First-principles data

| Crystal | Case | Functional | Remark | Energy of the relaxed slab containing the Ar, plus the ejecta at rest, minus that of the untouched slab and the free projectile [eV] |
|---|---|---|---|---|
| Cl-saturated (2×1) dimer surface of Si(100), one Cl per dimer atom, after 6.8 nm⁻² of Cl→F exchange | one impact of a neutral 25 eV Ar atom, incident along the surface normal, on a trajectory passing 1.31 Å from the Si atom 2.5 Å below the top and 0.63 Å from the Si atom 3.8 Å below the top, substrate at 0 K | r2SCAN+rVV10 on r2SCAN geometries | not checked against measurements; not converged with the k-mesh; one trajectory, not a mean | 7.73 |